First-principles data

HSE run on zincblende Ge₀.₅Si₀.₅, chromium on the silicon site finished: minimum Cr–Ge interatomic distance in charge state 0 = 2.46 angstrom, Cr off-site displacement, q = 0 = 0.14 angstrom, minimum Cr–Ge interatomic distance in charge state -1 = 2.43 angstrom, Cr off-site displacement, q = -1 = 0.05 angstrom